InBPAs (Pmm2), neutral P-on-B antisite, 32-atom cell, from the pure elements by HSE06 (remark: doubtful: it includes the strain energy of another functional's geometry) -> defect formation energy 0.51 eV
Ba2O13Ti6 (No. 12), Y_{Ba} center, sublattice concentration 1/4 by HSEsol (remark: doubtful: the cell isn't fully relaxed) -> density of states within about 0.4 eV of the Fermi level 0.132 states/eV per atom
Hf3NSi, (110)-oriented film, approximately 10 Å thick, indexed in the ordered unit cell, with Zr on the outermost Hf sites by PBEsol -> density of states within about 0.2 eV of the Fermi level 0.802 states/eV per atom
GeSeSnTe (No. 160) by LAK (remark: doubtful) -> hole mass (harmonic mean over directions) 0.179 m_e